Formula  Symmetry  Method  Remark  Energy of mixing from SrAg5 and SrCu5 in the F-43m structure [meV/atom]
SrCu4Ag  R3m  DFT-r2SCAN  doubtful  18.13